amorphous HfO2 surface bearing 6.7 OH groups per nm², acetone adsorbed, lateral cell area: 1.19 nm² / transition-state theory on r2SCAN+rVV10 (remark: not checked against measurements; one patch of a glass that a learned potential made) / Arrhenius Ea for molecular desorption at 250 °C 0.95 eV / log10 of the frequency factor for molecular desorption in s⁻¹ at 250 °C 17.2 / log10 of the rate coefficient for molecular desorption in s⁻¹ at 150 °C 5.8 / log10 of the rate coefficient for molecular desorption in s⁻¹ at 250 °C 8.0 / log10 of the rate coefficient for molecular desorption in s⁻¹ at 350 °C 9.5 / log10 of the rate coefficient for molecular desorption in s⁻¹ at 450 °C 10.5
bare TiN(100), reaction [C6H5O3P]H* + MoCl5 → [C6H5O3P]MoCl4* + HCl at a full inhibitor layer of phenylphosphonic acid (bound by PhPO3H2 → PC6H6O3* + ½ H2; 4.5 per nm²), 1.78 nm² cell, gas at 10 Pa / transition-state theory on r2SCAN+rVV10 (remark: not checked against measurements; each molecule is taken to wait as the bound ion; from a constrained structure, not a true saddle; the adsorbed precursor is ionized, so this holds only at about one per cell; with estimated vibrations) / lg(A/s⁻¹) for the forward reaction of the adsorbed reactant, T = 400 °C 10.8 / log10 of the forward rate constant from the adsorbed state (s⁻¹) at 400 °C -14.3